Calculated properties

Task: estimate the WC result for Ca₂Ru₂BC [No. 99].
Answer: computed electronic band gap 0.00 eV